Compound & Symmetry & System & Theory & Remark & Result \\
\hline
gaseous WOI2 & - & name: diiodooxotungsten & binary-encounter-Bethe (BEB) theory on Hartree-Fock orbitals with an ωB97M-V threshold & not checked against measurements; its ionization threshold is unsure; Hartree-Fock's electronic state may differ from DFT's & σ_ion (total, electron impact, 70 eV) 15.0 Å²; σ_ion (total, electron impact, 100 eV) 14.1 Å²; σ_ion (total, electron impact, 200 eV) 10.8 Å²; σ_ion (total, electron impact, 500 eV) 6.17 Å²; σ_ion (total, electron impact, 1000 eV) 3.70 Å² \\
amorphous In-Ga-O with In:Ga = 1:1 & - & O atom (bonded to 1 In and 2 Ga; 2.90 Å from the defect) at interstitial H (charge +1; as a hydroxyl; nearest metals Ga at 2.4 Å, Ga at 2.5 Å, In at 2.5 Å, In at 2.6 Å and Ga at 3.1 Å) & LAK on r²SCAN geometries & such values missed their lab check; a learned potential made the glass & oxygen-17 quadrupolar coupling C_Q 4.79 MHz \\
amorphous In-Zn-O with In:Zn = 1:5 & - & O atom (bonded to 4 Zn; 3.63 Å from the defect) at interstitial H (charge -1; as H on metal; nearest metals Zn at 1.6 Å, Zn at 1.9 Å, Zn at 2.4 Å, Zn at 2.4 Å and Zn at 2.9 Å) & LAK on r²SCAN geometries & such values missed their lab check; a learned potential made the glass; usually not the lowest form at this charge & oxygen-17 quadrupolar coupling C_Q -2.31 MHz \\
amorphous 1:1:4 indium-gallium-zinc oxide & - & O atom (bonded to 1 In, 1 Ga and 2 Zn; 2.78 Å from the defect) at an O vacancy (charge +2; the missing O was bonded to 1 In and 3 Zn; nearest metals In at 2.0 Å, Zn at 2.4 Å, Zn at 2.4 Å, Zn at 2.5 Å and Zn at 3.1 Å) & LAK on r²SCAN geometries & such values missed their lab check; a learned potential made the glass & oxygen-17 quadrupolar coupling C_Q 3.39 MHz \\
HF adsorption on GaN(10-10) bearing Ga–NH2 and N–H terminations, one per top atom & - & molecularly adsorbed at 1.01 per nm² & ωB97M-V//r²SCAN+rVV10 & not checked against measurements; at best metastable, as a reacted form is lower in r2SCAN+rVV10 & adsorption energy, negative when adsorption is favourable -0.52 eV \\
non-crystalline SiOCN with 11 atom % H (represented by Si40O40N18C10H14) & - & one HF molecule, most stable site in a single supercell, center 1.83 Å from the nearest unperturbed host atom, shortest guest–host distance d(H–N) = 1.45 Å, static & r²SCAN+rVV10 & the glass is a bond-switching model; for the intact gas, which may also react with the glass & q_Bader(molecule) -0.10 e; intramolecular bond distance 1.034 Å; max. glass-atom displacement 0.46 Å; glass deformation energy E_def 0.16 eV \\
zinc oxide (ZnO) & - & vacancy–Cu complex (VO–CuZn), charge +2, spin 1/2, about Cs symmetry, nucleus: Cu with 3 O at 1.85 to 1.89 Å, part of the defect and with the most spin & DD-PBE0 on HSE06 geometries & transition-metal guests' couplings missed their lab check; much of the isotropic part may be the PAW potential's error; the orbital term is left out, and may be large & ⁶³Cu isotropic hyperfine constant -243 MHz \\
polar orthorhombic (Pca21) Hf0.5Zr0.5O2 with Ca on 3.12% of the cation sites and compensating vacancies on 1.56% of the O sites & - & (001) layer biaxially strained by -3%, one Zr16Hf15CaO63 quasirandom cell, no configurational averaging & PBEsol & not checked against measurements & ⟨ε^S⟩, static relative permittivity 22.5; out-of-plane static relative permittivity of the film, strain-clamped 25.3; ε∞ (mean) 5.29; static dielectric constant for E ∥ a (long axis), clamped cell 19.3; low-frequency dielectric constant along [010], clamped cell 22.9; static dielectric constant parallel to the polarization axis c at constant strain 25.3 \\
tetragonal (P42/nmc) HfO2 & - & clamped to the polar phase's (101) plane at 0% biaxial strain, in its own lowest orientation & HSE06 on r²SCAN+rVV10 geometries & not checked against measurements & E_HOMO − E_HOMO(polar Pca2_1 film), anion-aligned -0.16 eV; conduction band minimum relative to that of the polar Pca21 film (aligned at the anions) 0.06 eV \\
non-polar orthorhombic HfO2 (space group Pbcn) doped with 18.8 cat.% Sb and charge-balanced by oxygen vacancies on 4.69% of oxygen sites & - & zero stress, one Hf26Sb6O61 special quasirandom structure (SQS) & r²SCAN+rVV10 & not checked against measurements & calculated bandgap (counting any defect levels) 2.78 eV \\
Na substituting for Ba at the 180° domain wall on (100) in tetragonal BaTiO3 & - & epitaxially strained to SrTiO3 (a and b fixed), charge state q = -1, defect at fractional coordinates (0, 0, 0) of the non-polar parent cell, one defect per 65 Å² of wall, planar wall motion & HSE06 on r²SCAN+rVV10 geometries & not checked against measurements; the defect partly reverses its neighbours; uncorrected for its images' field, which can attract the wall; may not be converged with the cell's length & energy barrier for the domain wall to step through the defect in the easier direction 0.446 eV; migration barrier for the domain-wall step through the defect, harder direction 0.496 eV; ΔE_barrier for the DW to pass the defect, overall, easier direction 0.498 eV; overall migration barrier of the domain wall past the defect in the harder direction 0.498 eV \\
the reaction SiCl4* → SiCl3* + Cl* on Si-terminated C54-TiSi2(111) precovered with 8.8 Si per nm² & - & 1.36 nm² cell & r²SCAN+rVV10//rev-vdW-DF2 & not checked against measurements & ΔE of reaction with adsorbates at infinite separation -0.69 eV \\
OH-terminated amorphous SiO2 (4.1 OH/nm²) & - & reaction O-H* + Si2H6 → O-SiH3* + SiH4 (first ligand exchange), surface cell area 1.45 nm² & transition-state theory on RPBE//r²SCAN+rVV10 & r2SCAN+rVV10 missed its lab check on barriers; one patch of a glass that a learned potential made & log10 r (r in s⁻¹ per free site), from the gas phase at 1 Torr and 100 °C -26.3; log10 r (r in s⁻¹ per free site), from the gas phase at 1 Torr and 200 °C -20.5; log10 r (r in s⁻¹ per free site), from the gas phase at 1 Torr and 300 °C -16.7; log10 r (r in s⁻¹ per free site), from the gas phase at 1 Torr and 400 °C -13.9 \\
oxygen vacancy near the a-Al2O3/a-InGaZn4O7 interface & - & at a depth of 0.2 Å in amorphous Al2O3 from interface 1, with 1 Al, 1 Ga and 2 Zn nearest neighbors & HSE06 & one site in one model; one charge is only metastable; a nearby site is lower; a lower state of another sort isn't counted; not converged with the cell's size; a lower structure may be missing; this method missed its lab check & thermodynamic charge-state transition energy (+2/+1) measured from the valence band top of amorphous InGaZn4O7 2.90 eV; conduction band minimum of amorphous InGaZn4O7 minus the (+2/+1) charge transition level -0.42 eV; thermodynamic charge-state transition energy (+2/+1) measured from the valence band top of amorphous Al2O3 2.76 eV; conduction band minimum of amorphous Al2O3 minus the (+2/+1) charge transition level 2.68 eV; thermodynamic charge-state transition energy (+2/0) measured from the valence band top of amorphous InGaZn4O7 2.55 eV; conduction band minimum of amorphous InGaZn4O7 minus the (+2/0) charge transition level -0.08 eV \\
orthorhombic rhodium silicide (RhSi) & Pnma & atomic site-swapping disorder, chemical long-range order 0.90 on a scale from 0 for random to 1 for ordered & PBEsol & a cell changed shape, which a film might not allow & root mean square deviation (RMSD) of atomic positions from the lattice sites 0.21 Å; largest principal strain against the perfect crystal at equal volume (in any cell, uncertain by up to 2 points) 4.5 % \\
the gas-phase ion-pair formation e⁻ + GaMe3(NH3) → GaMe2(NH3)⁺ + CH3⁻ + e⁻ & - & - & B2GP-PLYP-D3(BJ)//ωB97X-D3(BJ) & not checked against measurements & thermochemical onset at 0 K 8.21 eV \\
reaction Ru(chd)(CO)3* + O* → Ru(CO)3* + cyclo[CH(O)CH2CH2CHCHCH]* on Ru(0001) precovered with 5.0 O per nm² & - & 1.59 nm² cell, chd: 1,3-cyclohexadiene & r²SCAN+rVV10//rev-vdW-DF2 & the same calculation in rev-vdW-DF2 missed its lab check on clean surfaces' barriers; the layer rearranges into a higher form than its reference, and a lower one may exist; only an estimate, as no saddle converged & Ea relative to separately adsorbed reactants 3.00 eV \\
the gas-phase reaction SnMe(OMe)3 → SnMe(OMe)2 + OMe & - & - & a collision-limit estimate on PBE0-D3(BJ) & not checked against measurements & log10 of an upper bound on the high-pressure rate constant in s⁻¹ at 200 °C -13.2; log10 of an upper bound on the high-pressure rate constant in s⁻¹ at 300 °C -7.4; log10 of an upper bound on the high-pressure rate constant in s⁻¹ at 400 °C -3.4 \\
SiO2 on (001) silicon (model 2) & - & Si atom (bonded to 1 O at 1.66 Å, 1 N at 1.70 Å and 2 Si at 2.35 to 2.37 Å; bonded to the added N; 2.7 Å into the Si from the interface) at a regular Si-Si bond with added NH (charge 0; 1.4 Å into the Si from the interface) in a stack & HSE06 & one small model of the interface & ground-state IAO charge of Si 0.98 e \\
formation of H2O and Ge(OH)(GeH3)(SiH3)(OSiH3) from H2O2 and Ge(OH)(GeH3)(SiH3)2 in aqueous solution & - & purely implicit solvation in pure water, undissociated molecules at 1 M & ωB97M-V/C-PCM//B3LYP-D4 & checked against only a few measurements & reaction free energy at 25 °C -441.6 kJ mol⁻¹ \\
substrate-free Hf0.5Zr0.5O2 film with a thickness of 6 cation layers, cut parallel to the (001) plane of the polar Pca21 crystal & - & polar axis c, Hf and Zr in alternate planes, with 2 × (OH⁻ added on the positive face and H⁺ added on the negative face) per 26 Å² cell, faces named by its polarization as cut & PBEsol on r²SCAN+rVV10 geometries & not checked against measurements; the film left that phase as it relaxed, and what it became depends on the search; sensitive to the arrangement of H & vacuum level difference between the polar faces (positive minus negative) 0.00 eV \\
monoclinic P21/c HfO2 with 6.25% cation-site In doping and 1.56% of O sites vacant for charge compensation & - & in-plane lattice fixed to the polar phase's (111) plane at -2% biaxial strain, most stable orientation of this phase, one Hf30In2O63 special quasirandom structure & r²SCAN+rVV10 & the monoclinic phase is strongly distorted & cell volume per cation 34.24 Å^3; average biaxial film stress σf (compressive negative) -3.4 GPa \\
a-Al2O3 with a surface OH coverage of 7.2 per nm² & - & MoO2Cl2 adsorbed on a full inhibitor layer of (diethylamino)trimethylsilane (bound by SiMe3(NEt2) + H* → SiC3H9* + C4H11N; 2.7 per nm²), 1.11 nm² surface unit cell, gas-phase pressure of 10 Pa & transition-state theory on HSE06-D3(BJ)//r²SCAN+rVV10 & not checked against measurements; one patch of a glass that a learned potential made; the slab has a lower form; with estimated vibrations & log10 θeq of the intact molecule at 400 °C, neglecting reactions -9.2 \\
A-type lanthanum oxide & - & C-on-La substitution (CLa), charge +1, on the O site with 4 La at 2.37 to 2.45 Å, atom: O with 5 La at 2.42 to 2.87 Å, 3.5 Å from the defect & PBEsol ΔSCF on r²SCAN geometries & such values missed their lab check & O 1s core-level shift relative to the same site in the perfect crystal -0.10 eV; O 1s core-level binding energy shift relative to the average over O sites in the perfect crystal -0.35 eV \\
surface-bound Ni(CH3NC(CH3)NCH2) on the aluminum/nickel-terminated (110) facet of NiAl & - & - & rev-vdW-DF2 & - & shortest adsorbate-surface Ni-Ni bond length 2.26 Å; shortest Ni-Al distance (adsorbate Ni, surface Al) 2.32 Å; shortest C-Ni distance (adsorbate C, surface Ni) 2.04 Å; shortest N-Al distance (adsorbate N, surface Al) 1.88 Å; longest C–N bond in the adsorbed species 1.48 Å; intra-adsorbate C–C bond length 1.51 Å \\
gas-phase reaction [Be(NEt2)2]2 → 2 Be(NEt2)2 & - & - & PBE0-D3(BJ) & not checked against measurements & Δ_dissH(298 K) 210.0 kJ mol⁻¹; ΔS of reaction at T = 298 K and p = 1 bar 259 J/(mol K) \\
Ga–Sb bond cleavage in GaCl2(H2O)-SbH2 (a cluster model of GaSb) by HF in aqueous solution & - & 3 additional explicit water molecules, 1 M etchant, pathway in which the metal first binds the incoming group & PBE0-D3(BJ)/SMD//B3LYP-D4 & this method missed its lab check; the change with temperature is unreliable; the metal has fewer neighbors than in many solids, so may react far more easily than its film; the metal may hold too few waters; ωB97M-V's barriers on metals are below measured ones & log10 k (Eyring, per bond, k in s⁻¹, 80 °C, 1 M etchant) 1.0 \\
a (001) superlattice of anatase TiO2 and SiO2 & - & 3 and 1 cation planes in turn, stress-free, space group C2, the ideal anatase cell's axes a ≤ b & r²SCAN+rVV10 & this method missed its lab check & wavenumber of the soft transverse optical phonon polarised along a 381 cm-1; soft-mode frequency along the b axis 381 cm-1; soft-mode wavenumber along c 437 cm-1; soft-mode fraction of the ionic dielectric tensor component ε_ion,aa 0.13; soft-mode dielectric strength normalised to the sum over all polar phonons (E ∥ b) 0.13; soft-mode fraction of the ionic dielectric constant along c 0.69 \\
a-Ta2O5 with a surface OH coverage of 4.7 per nm² & - & reaction O-H* + MoOCl4 → O-MoOCl3* + HCl, 1.27 nm² surface unit cell & r²SCAN+rVV10 & this method missed its lab check on barriers; a lower path may exist; a proton moves first, over the path's highest saddle; one patch of a glass that a learned potential made; the slab has a lower form & transition-state energy of a proton's move on adsorption (relative to the separated reactants) -1.27 eV \\
Mg and Ta co-doped wurtzite GaN (33.3% and 16.7% of cation sites, respectively) & - & σ = 0, Ga24Mg16Ta8N48 SQS (one configuration), lowest path found for P reversal of 48 f.u., no constraint on the path & PBEsol & not checked against measurements & polarization switching barrier 45.8 meV per formula unit \\
aqueous species Co(C3H4N2)(H2O)5²⁺ & - & octahedral, quartet, ligand bound by 1 ring N, protonated at ring N; ligand, in any protonation state: pyrazole & B3LYP-D4/C-PCM with no outer waters & - & bond length d(Co–N) to the ligand's ring donor atom 2.073 Å; shortest Co–OH2 bond length 2.123 Å; largest Co–Ow bond distance 2.161 Å \\
decomposition of adsorbed CH2CCC to adsorbed CH2C and adsorbed C2 on Ni/Si-terminated NiSi(111) & - & - & RPBE//rev-vdW-DF2 & not checked against measurements & ΔE of reaction with adsorbates at infinite separation 0.43 eV \\